crystal	symmetry	system	method	remark	result
orthorhombic Ta$_{2}$Co$_{3}$	No. 43	-	EAM (force field)	doubtful: it relaxed to a cell whose proportions differ from the given one's by over 8%	G$_{VRH}$ 66.39 GPa; E$_{VRH}$ 176.8 GPa; Poisson's ratio from the Hill-averaged bulk and shear moduli 0.332; v$_{L}$ (polycrystal) 4.451 km/s; polycrystalline shear wave velocity 2.234 km/s; Debye temperature Θ$_{D}$ from the average sound velocity 313.7 K
D022 WNi$_{3}$(100) slab	-	3.5-Å-thick slab	GGA-PBEsol	-	electron work function 5.09 eV
hexagonal ScOsGe	No. 189	$\mathrm{H_{i}}^{0}$, 27-atom host supercell	HISS	-	DOS near E$_{F}$ (about ±0.4 eV) 0.175 states/eV per atom
L12 NbRh$_{3}$(311) slab	-	5.8-Å-thick slab	GGA-PBEsol	-	electron work function 4.38 eV
trigonal MgCd$_{7}$O$_{8}$	No. 156	$\mathrm{Au_{Cd}}$ (site 2 of 3), 1 in every 21 substituted	r²SCAN	-	net spin magnetic moment per cell 1 Bohr magnetons; maximum site-projected spin moment 0.330 Bohr magnetons
tetragonal NaAgGa$_{2}$S$_{4}$	No. 82	$\mathrm{V_{Ga}}^{0}$ (site 1 of 2), 32-atom host supercell	LDA	-	calculated maximum gap around the Fermi energy 1.352 eV; calculated E$_{LUMO}$ − E$_{HOMO}$ 0.000 eV
orthorhombic ScInMnSe$_{3}$(110) slab	No. 63	11.1-Å-thick slab	r²SCAN	not the ground state	calculated electronic band gap 0.00 eV
monoclinic InGa$_{4}$AsSb$_{4}$	No. 8	$\mathrm{V_{Ga}}^{0}$ (site 4 of 4), 30-atom supercell, referenced to the pure elements	HSE	doubtful: it includes the strain energy of another functional's geometry	defect formation enthalpy ΔH$_{f}$ 3.14 eV
triclinic YPSe$_{4}$	No. 2	2D sheet, 1-layer	PET-MAD-S 1.6+D3(BJ) (machine-learned potential)	-	cleaving energy 0.28 J/m²
trigonal ZrMoSe$_{3}$Te	No. 156	$\mathrm{Sb_{Se}}$ (site 2 of 3), 1 in every 12 substituted	HSE	doubtful: it includes the strain energy of another functional's geometry	energy of substitution 1.65 eV
L12 TiRh$_{3}$(111) slab	-	13.2-Å-thick slab	r²SCAN	-	DOS near E$_{F}$ (about ±0.2 eV) 0.951 states/eV per atom
orthorhombic Cd$_{2}$SSe(001) slab	No. 59	7.8-Å-thick slab	HISS	doubtful: it includes the strain energy of another functional's geometry	surface energy γ 0.49 J/m²
monoclinic Ba$_{4}$CrCuF$_{12}$	No. 12	-	HSE	-	calculated density 5.097 g/cm3; ⟨d$_{NN}$⟩ 2.213 Å; lattice constant a 6.112 Å; b-axis lattice constant 15.56 Å; unit cell dimension c 6.116 Å; interaxial angle β in the conventional cell 90.01 deg
Mo4S5Se2Te	P3m1	As substituting for S (site 3 of 5), 1 in 15	vdW-DF-cx	-	calculated E$_{LUMO}$ − E$_{HOMO}$ 0.000 eV
ZrTiB4	P6/mmm	-	r²SCAN	-	lattice constant a 3.095 Å; unit cell dimension c 6.791 Å
Mn5Fe2Ni3	P4/mmm	-	HSE	doubtful: the run may have ended in a false, metastable or unconverged electronic or spin state	DOS near E$_{F}$ (about ±0.2 eV) 0.199 states/eV per atom; spin polarization P close to the Fermi level 99.98 %; maximum site-projected spin moment 3.939 Bohr magnetons